DFT results

BeCdZn2O4 (space group R3m)
functional: HSE06
calculated electronic band gap: 1.91 eV

γ-MoC (space group P-6m2), +2% biaxial strain in the (0001) plane, other dimensions held
functional: r²SCAN+rVV10
DOS within ~0.2 eV of E_F: 0.209 states/eV per atom
Fermi-surface average of v_F: 5.625 10⁵ m/s
strain energy: 21.15 meV per atom
⟨σ_∥⟩ (tension positive): 15.74 GPa

B5N3PAs (space group Imm2, orthorhombic), at 6 GPa
functional: r2SCAN
calculated electronic band gap: 0.64 eV

In4P3Bi (space group P-43m, cubic), on the lattice of In4As3Bi
functional: r2SCAN
softest optical mode frequency at q = 0 (negative if unstable): 52.27 cm-1